First-principles data

r²SCAN+rVV10 gives monoclinic O$_2$Sc$_5$ (C2/c) a W$_{ad}$ on Ni(111) (r²SCAN+rVV10) of 3.60 J/m^2.
r²SCAN+rVV10 predicts that monoclinic Ga$_4$O$_8$Si (C2/m) has a W$_{ad}$ on Ni(111) (r²SCAN+rVV10) of 0.73 J/m^2.